At the rev-vdW-DF2 level, SiF3CH3* → SiF2CH3* + F* on Si-terminated tetragonal MoSi2(112) with 14.5 F/nm² preadsorbed (A = 1.24 nm²) (remark: not checked against measurements; the surface itself rearranges; the layer rearranges into a lower form than its reference; an adsorbed state may be short-lived; the layer rearranges into a higher form than its reference, and a lower one may exist; the layer has a lower arrangement that the search missed; may include a further rebuilding of the surface) shows a ΔE of reaction with adsorbates at infinite separation of 1.31 eV.
At the HSE06-D3(BJ)//r²SCAN+rVV10 level, the reaction O-H* + O-MoO2Cl* → (O)2MoO2* + HCl (later ligand exchange; following O-H* + MoO2Cl2 → O-MoO2Cl* + HCl; the grafted Mo is bonded to one O and one OH of the surface) on amorphous InGaZnO4 surface bearing 6.9 OH groups per nm² (surface supercell of 1.16 nm²) (remark: r2SCAN+rVV10 missed its lab check on barriers; one patch of a glass that a learned potential made) shows a ΔE‡ of 0.59 eV, an energy barrier of the reverse surface reaction, from adsorbed products of 0.13 eV and a ΔE‡_overall, largest rise from any state to a subsequent one, desorption step included of 0.95 eV.
At the PBEsol on rescaled r²SCAN geometries level, O at a vacancy trap on the Ti sublattice of Ti2N [P42/mnm, no. 136] (O neighboring 5 Ti and 2 N, vacancy creation included, reference states: O2(g) for added O, elemental titanium for removed Ti) (remark: not checked against measurements) shows a solution energy without ZPE correction of -0.60 eV and an E_sol incl. r2SCAN ZPE of -0.57 eV.
At the HSE06-D3//r²SCAN+rVV10 level, 3-hexyne adsorbed on amorphous SiO2 with 2.1 OSiMe3 and 2.1 OH per nm² (not dissociated, surface concentration 0.69E14 cm-2) (remark: not checked against measurements; distant slab atoms move, so it may depend on the cell's size; one small patch, and a learned potential made the glass; the surface is metastable, as it has a lower form; at best metastable, as a reacted form is lower in r2SCAN+rVV10) shows an E_ad (negative values indicate attraction to the surface) of -0.73 eV.
At the r2SCAN level, the O_i defect in β-Si3N4 [P63/m, no. 176] (in the lowest-energy configuration along its migration path) (remark: a rival form or path lies close; not checked against measurements) shows a lowest principal value of the elastic dipole tensor for q = -2, E_F = E_VBM (positive = expansive) of -0.7 eV, a P_2 (principal elastic dipole components ordered P_1 ≤ P_2 ≤ P_3, positive = expansive), q = -2, E_F = E_VBM of 2.9 eV and a most positive principal value of the elastic dipole tensor for charge state -2, Fermi level pinned at the VBM (positive for an expansive defect) of 16.2 eV.
According to HSE06 on r²SCAN geometries, an O atom (neighbours Ga at 1.81 Å (which has 4 O), Zn at 2.03 Å (4 O), In at 2.04 Å (6 O); 2.33 Å from the defect) at interstitial H (charge -1; as H on metal; nearest metals Zn at 1.6 Å, Zn at 2.0 Å, Ga at 2.5 Å, In at 3.2 Å and In at 3.2 Å) in amorphous In-Ga-Zn oxide (In:Ga:Zn = 4:2:3) (remark: such values missed their lab check; a learned potential made the glass; usually not the lowest form at this charge) has a ¹⁷O quadrupole coupling constant (C_Q) of -3.77 MHz and an electric-field-gradient (EFG) asymmetry η of 0.79.
At the r²SCAN+rVV10 level, BCl3 on clean Cu(100) (not dissociated, surface concentration 0.99E14 cm-2) (remark: this method missed its lab check) shows an E_ad (negative values indicate attraction to the surface) of -1.04 eV.
At the ωB97M-V//ωB97X-D3(BJ) level, the gas-phase dissociation 1-C4F8⁻ → CF3CFCFCF2⁻ + F (parent molecule: octafluoro-1-butene) (remark: not checked against measurements) shows a 0 K dissociation energy of 2.84 eV.
According to transition-state theory on r²SCAN+rVV10, the reaction HfCl4 → HfCl3* + Cl* at a full inhibitor layer of isopropanol (bound by iPrOH → C3H7O* + ½ H2; 3.8 per nm²), less one molecule per cell, on clean ruthenium (0001) surface (1.57 nm² supercell, gas pressure 10 Pa) (remark: not checked against measurements; a higher saddle may lie on the way; no saddle was found; the inhibitors move aside, over an unknown barrier; the product can fall back, so it assumes a further step that takes 1 s; the products lie above the transition state; with estimated vibrations) has a common logarithm of the net per-site reaction rate in s⁻¹ at 150 °C, competition from other reactions ignored of -12.7, a common logarithm of the net per-site reaction rate in s⁻¹ at 250 °C, competition from other reactions ignored of -10.2 and a common logarithm of the net per-site reaction rate in s⁻¹ at 350 °C, competition from other reactions ignored of -8.6.
At the r²SCAN+rVV10 level, the etch step (*Si)2(*SiH)CF + HF(g) → (*Si)(*SiH)CHF + *SiF (HF breaking the C-Si back bond; C in place of the reacting Si atom) on Si(100)-(2×1):H with one H per dimer atom (in-plane cell area of 1.18 nm²) shows an out-of-plane dipole change per cell at the transition state (relative to the surface before reaction, positive outwards) of -0.08 e Å, a transition-state Hirshfeld charge of the reacting silicon atom of 0.14 e, a transition-state Hirshfeld charge of the reacting carbon atom of -0.11 e, a transition-state Hirshfeld charge of the reacting fluorine atom of -0.17 e, a transition-state Hirshfeld charge of the reacting hydrogen atom of 0.05 e and an outward dipole moment of the cell with the products adsorbed, relative to the unreacted surface of -0.01 e Å.
According to r²SCAN+rVV10, aluminum-doped ZrO2 in the polar Pca2_1 phase, Al on 6.25% of cation sites with compensating V_O on 1.56% of O sites (0% biaxially strained (111) film, disorder represented by a single Zr30Al2O63 SQS, concerted polarization flip via Pbcm as the oxygens pass between cations from one side of their plane to the other) has a mean anion shift relative to the cation sublattice of 0.780 Å and a mean effective charge of an anion over its switching displacement of -2.01 e.
According to HSE06 (partly with r²SCAN force constants) + T-matrix and Boltzmann transport, In on C's site in 3C-SiC [F-43m] (charge +2, 3 unpaired electrons, no free-carrier scattering) (remark: the same calculation in r2SCAN missed its lab check on dopants that give free carriers; the defect's scattering is probably a little low; leaves out scattering by the defect's spin or reorientation; may not be converged in the phonon mesh; from a small supercell, whose images affect the defect strongly) has a defect concentration for a 10% reduction in lattice thermal conductivity at 300 K of 3e+18 cm^-3 and a defect concentration for a 50% reduction in lattice thermal conductivity at 300 K of 4.2e+19 cm^-3.
According to transition-state theory on rev-vdW-DF2//r²SCAN+rVV10, the reaction SiMe3(OMe) → SiMe3* + OMe* (SiMe3(OMe) = methoxytrimethylsilane) on clean molybdenum (110) surface (1.12 nm² supercell, gas pressure 10 Pa) (remark: this method missed its lab check on sticking probabilities) has a decadic logarithm of the rate coefficient in s⁻¹ for reaction out of the adsorbed state at 250 °C of 7.1.
According to RPBE//rev-vdW-DF2, cleavage of nitrogen from surface-bound CH3N, with CH3 and N both staying adsorbed, on RuAl(100) terminated by aluminum has an E_a from the adsorbed reactant of 1.74 eV.
At the HSE06 on r²SCAN geometries level, an In atom (bonded to 5 O at 2.03 to 2.24 Å) in amorphous In-Ga-Zn-O (In:Ga:Zn = 1:2:1) (defect-free, melt-quenched sample 3) (remark: such values missed their lab check, which had only other elements; a learned potential made the glass) shows a ¹¹⁵In quadrupolar coupling constant C_Q of 202 MHz.
According to RPBE//rev-vdW-DF2, decomposition of adsorbed WO(C2H5)Cl3 to adsorbed WOCl3 and adsorbed C2H5 on the W(110) surface (remark: a lower path, on which other bonds change too, may exist; only an estimate, as no saddle converged) has an E_a from the adsorbed reactant of 1.02 eV.